DFT results

Pd2Al3 [P-3m1], stoichiometric composition
functional: PBEsol + transition-state theory with r2SCAN vibrations
remark: the same calculation in r2SCAN missed its lab check on diffusion in compounds; a lower path may exist
diffusion activation energy Q of Al in the c direction at 300 °C (net atomic transport, not tracer): 0.92 eV
log10 of the mass-transport (non-tracer) diffusion coefficient of Al along the c axis in cm²/s at 100 °C: -13.7
log10 of the mass-transport (non-tracer) diffusion coefficient of Al along the c axis in cm²/s at 300 °C: -9.3
log10 of the mass-transport (non-tracer) diffusion coefficient of Al along the c axis in cm²/s at 400 °C: -8.1

Al2Ti [Cmmm], off-stoichiometric with 0.2 at% extra Ti, axes chosen so that a < b
functional: RPBE + transition-state theory with r2SCAN vibrations
remark: the same calculation in r2SCAN missed its lab check on diffusion in compounds; a lower path may exist
diffusion activation energy Q of Al in the c direction at 300 °C (net atomic transport, not tracer): 2.21 eV
log10 of the mass-transport (non-tracer) diffusion coefficient of Al along the c axis in cm²/s at 100 °C: -32.3
log10 of the mass-transport (non-tracer) diffusion coefficient of Al along the c axis in cm²/s at 300 °C: -21.9
log10 of the mass-transport (non-tracer) diffusion coefficient of Al along the c axis in cm²/s at 400 °C: -19.0